Calculated properties

| crystal | symmetry | system | method | remark | E$_{vac}$ − E$_{VBM}$ [eV] |
|---|---|---|---|---|---|
| Sc$_{5}$InN$_{6}$(100) surface | C2/m | 6.8 Å film | DFT (LDA) | - | 3.8 |
| LiBiO$_{3}$(11$\bar{2}$0) surface | R$\bar{3}$c | 8.1 Å film | DFT-PBEsol | - | 7.2 |
| In2AlP3 | P3m1 | (11-20) surface, 8.1 Å film | DFT-PBEsol | - | 5.4 |
| Ga$_{2}$NAs(11$\bar{2}$0) surface | R3m | 7.2 Å film | DFT-PBEsol | - | 4.6 |
| γ-TaNO(100) surface | - | 12.4 Å film | DFT (LDA) | - | 7.0 |
| BiSbS$_{3}$ | C2/m | two-dimensional crystal, 2 layers | DFT (LDA) | - | 5.9 |
| B3AlN4 | P3m1 | (11-20) surface, 6.7 Å film | HSE06@PBE | - | 6.2 |
| KSbO$_{3}$(10$\bar{1}$1) surface | R$\bar{3}$ | 9.1 Å film | r2SCAN+D3(BJ) | - | 4.9 |
| In3GaSe4 | Cm | sheet, 2 layers | HSE06@PBE | doubtful | 5.9 |
| MgSiN$_{2}$(11$\bar{2}$0) surface | R$\bar{3}$m | 7.1 Å film | r2SCAN+rVV10 | - | 4.3 |
| Al$_{2}$PAs(11$\bar{2}$0) surface | P3m1 | 3.9 Å film | DFT-PBEsol | - | 5.9 |
| Sb$_{2}$SeTe$_{2}$ | - | substitutional S impurity at the Se site in a sheet, 1 in 7 | MS2 | doubtful | 5.1 |